{"formula": "Mn2PtGa", "sg": "P4/mmm", "xc": "DFT-r2SCAN", "sizes of spin moments (with spin-orbit coupling, Mn) [μB]": 3.83}
{"formula": "Ca2EuSbO6", "sg": "Pc", "xc": "DFT-r2SCAN", "sizes of spin moments (with spin-orbit coupling, Eu) [μB]": 5.93, "net spin moment (with spin-orbit coupling) [μB per formula unit]": 5.98}
{"formula": "Hf4MnRu3", "sg": "P4/mmm", "xc": "DFT-r2SCAN", "sizes of spin moments (with spin-orbit coupling, Mn) [μB]": 0.54, "net spin moment (with spin-orbit coupling) [μB per formula unit]": 0.29}
{"formula": "Rb2UOCl5", "sg": "I4mm", "xc": "r²SCAN+U", "sizes of spin moments (with spin-orbit coupling, U) [μB]": 0.73, "net spin moment (with spin-orbit coupling) [μB per formula unit]": 0.94}